First-principles data

| Formula | Space group | System | Theory | Result |
|---|---|---|---|---|
| ilmenite CdSnO3 | - | C substituting for O, on 1 of 24 sublattice sites | DFT (r2SCAN) | substitution energy 7.63 eV |
| MnAu8Cu2 | - | film with its surfaces parallel to the (110) planes, thickness t ≈ 8 Å (ordered-cell indices), Ag substitution at the outermost Au sites | PBEsol+DMFT | calculated band gap 0.00 eV |
| monoclinic ordered Rb0.5K0.5SbS2 | C2 | - | hybrid DFT (HSE06) | lattice constant a 8.977 Å; lattice constant b 9.740 Å; lattice constant c 6.895 Å |
| Zr2CSi | Pmn21 | (100) surface, 8.0 Å film | TM | density of states within about 0.2 eV of the Fermi level 0.394 states/eV per atom |
| orthorhombic YGe | Pnma | (100) surface, 7.9 Å thick film | DFT (r2SCAN) | work function 2.42 eV |
| Ba2Y2O5 | C2/m | (010) surface, 6.4 Å film | DFT-PBEsol | calculated smallest direct gap 2.194 eV |
| TiPtAu | I4mm | neutral Ti-on-Au antisite, 27-atom cell | hybrid DFT (HSE06) | density of states within about 0.4 eV of the Fermi level 0.477 states/eV per atom |
| MgC2 | P42/mnm | Cu substituting for Mg, 1 in 16 | DFT (r2SCAN) | net spin moment of the cell 1 μB; largest spin moment on one atom 0.535 μB |